{"formula": "Ba2MgN2", "sg": "I4/mmm", "xc": "r²SCAN", "remark": "doubtful", "ΔH_f [eV per atom]": -0.56}
{"formula": "Pb3Cd2S3Te2", "sg": "R3m", "xc": "r²SCAN", "ΔH_f [eV per atom]": -0.56}
{"formula": "CaAg2GeS4", "sg": "I-42m", "xc": "PBEsol", "ΔH_f [eV per atom]": -0.70}
{"formula": "AlIn2N2P", "sg": "Imm2", "xc": "HSE06", "remark": "doubtful: it includes the strain energy of another functional's geometry", "ΔH_f [eV per atom]": -0.34}
{"formula": "Cd2HgBeTe4", "sg": "Cm", "xc": "PET-OMat-S (machine-learned potential)", "ΔH_f [eV per atom]": -0.32}
{"formula": "Zr2TiRh3", "sg": "Immm", "xc": "r²SCAN", "ΔH_f [eV per atom]": -0.89}
{"formula": "Mg4CoCu3", "sg": "P4/mmm", "xc": "SevenNet-0 (machine-learned potential)", "ΔH_f [eV per atom]": -0.04}
{"formula": "strontium pyrotantalate", "sg": "C2/m", "xc": "SCAN+rVV10", "ΔH_f [eV per atom]": -3.27}
{"formula": "TaVSn2Se8", "sg": "P-1", "xc": "HSE06", "remark": "doubtful: it includes the strain energy of another functional's geometry", "ΔH_f [eV per atom]": -0.64}
{"formula": "Sc5Sn4", "sg": "C2/m", "xc": "HSE06", "ΔH_f [eV per atom]": -0.65}
{"formula": "Nb2Mo2AgCu3", "sg": "P4mm", "xc": "PBEsol", "ΔH_f [eV per atom]": 0.23}
{"formula": "HfZrTaS6", "sg": "P3m1", "xc": "HSE06+D3(BJ)", "remark": "doubtful: it includes the strain energy of another functional's geometry", "ΔH_f [eV per atom]": -1.59}